- ZrHf₂Sc₂ in R3̄m, rhombohedral: DFT (r2SCAN) 3d-projected local density of states at the Fermi level per eV per scandium atom 1.00, 5d-projected local density of states at the Fermi level per eV per hafnium atom 1.02, 4d-projected local density of states at the Fermi level per eV per zirconium atom 1.29
- Cu₄Bi₅S₁₀ in C2/m, monoclinic: DFT (r2SCAN) 6s-projected local density of states at the Fermi level per eV per bismuth atom 0.025, 6p-projected local density of states at the Fermi level per eV per bismuth atom 0.049, 3d-projected local density of states at the Fermi level per eV per copper atom 0.74, 3p-projected local density of states at the Fermi level per eV per sulfur atom 0.36